First-principles data

According to GGA-PBEsol, LiUFe$_4$P$_4$ (Cmmm) has a D$_{calc}$ of 7.737 g/cm³, an average nearest-neighbor distance of 2.321 angstrom, an a of 5.310 angstrom, a b-axis length of 9.045 angstrom, a unit cell dimension c of 5.294 angstrom and a mean interatomic distance between uranium and its 16 nearest neighbouring atoms of 2.913 angstrom.
At the SevenNet-0 (machine-learned potential) level, S substituting for P in Pd5CdP (P4/mmm) (1 in 4) shows an energy of substitution of 1.25 eV.
At the r²SCAN level, a Ge$_{Si}$ center in gittinsite (CaZrSi$_2$O$_7$) (substitution level 1/6) (remark: doubtful: the cell isn't fully relaxed) shows a calculated max. energy gap near E$_F$ of 5.376 eV and a calculated gap between the highest occupied and lowest unoccupied levels of 5.376 eV.
According to HSE, Al substituting for Ge in GeSb4S7 (P-3m1) (1 in 4) has a calculated max. energy gap near E$_F$ of 0.437 eV and a calculated gap between the highest occupied and lowest unoccupied levels of 0.000 eV.
At the r²SCAN level, a v$_{Ag}^{0}$ center (site 3 of 3) in Ag$_5$Al (Cmmm) (supercell size: 36 atoms) shows a density of states within about 0.4 eV of the Fermi energy of 0.292 states/eV per atom.
At the HSE06+D3(BJ) level, VPt$_3$S$_2$Se$_6$ (Pm) (remark: doubtful: it includes the strain energy of another functional's geometry) shows a formation energy per atom of -0.50 eV/atom.
According to r²SCAN, a v$_{Cd}^{0}$ center (site 3 of 4) in MgCd$_4$S$_3$Se$_2$ (P1) (supercell size: 30 atoms) has a net spin magnetization integrated over the cell of 2 Bohr magnetons and a maximum spin magnetic moment on a single atom of 0.420 Bohr magnetons.
At the DFT-LDA level, Ge$_5$Sb$_3$ (Pm$\bar{3}$m) shows a bulk elastic modulus of 72 GPa.
According to HSE, a v$_{Mo}^{0}$ center in TiMoNi$_2$Al$_4$ (Pmm2) (supercell size: 32 atoms) has a density of states within about 0.4 eV of the Fermi energy of 0.345 states/eV per atom, a spin polarization near E$_F$ of 13.35 %, a net spin magnetization integrated over the cell of 4.992 Bohr magnetons and a maximum spin magnetic moment on a single atom of 0.455 Bohr magnetons.
According to GGA-PBEsol, TiSnS$_2$Se$_2$ (Imm2) has a volume per atom of 22.8 Å³ per atom.
At the MS1 level, B$_3$PAsSb(010) (Cm) (6.8 Å thick) shows an EA of 4.62 eV.
According to HSE, MgZn4O5 (Immm) has a formation energy per atom of -1.69 eV/atom.